First-principles data

## α-cristobalite SiO2(101) with 4.9 Si-H per nm², band of the Si-H stretch of SiH bonded to three O (8 modes per cell), 1.6 nm² cell
rev-vdW-DF2 results
average length of the bonds undergoing the stretching vibration: 1.478 angstrom